Simulation summary

Ga5InBAs7 (space group R3m, no. 160) | DFT (r2SCAN) (remark: without LO-TO splitting) | top optical phonon 625 cm⁻¹
Te2P2S (space group R-3m, no. 166) | DFT-LDA | lowest optical phonon at the zone centre (negative if imaginary) 62.80 cm⁻¹
Cu7Ge (space group Fm-3m), +1.5% shear strain between [110] and [001] | DFT (PBEsol) | resistivity at 300 K 5.9 μΩ cm
GaAlIn2Se4 (space group P1, no. 1) | DFT (PBEsol) | volume 25.8 Å³ per atom
Ir5Pt (space group P4/mmm) | LDA (VWN) | density of states within about 0.2 eV of the Fermi level 1.026 states/eV per atom
GaPbTlH6 (space group P3m1, no. 156) | DFT (PBEsol) (remark: without LO-TO splitting) | top optical phonon 1475 cm⁻¹
Au3SnSb2 (space group I4/mmm) | PET-OMat-S (machine-learned potential) | elastic constant C11 86.83 GPa | elastic constant C12 88.67 GPa | elastic constant C13 37.29 GPa | elastic constant C33 121.3 GPa | elastic constant C44 0.16 GPa
LiGeNO (space group Pmmn) | DFT (PBEsol) (remark: doubtful) | hole mass (harmonic mean over directions) 0.753 m_e